DFT results

Within PET-OMat-S (machine-learned potential), IrNi4CuAl4 [Cm] is found to have a volume of 12.3 Å³/atom.